First-principles data

triclinic C13H12F3IN2 (P-1)
functional: r2SCAN+rVV10
E_above_hull: 329 meV atom⁻¹
cohesive energy: 4.78 eV/atom
density: 1.95 g/cm^3
formation energy with SOC: -0.205 eV/atom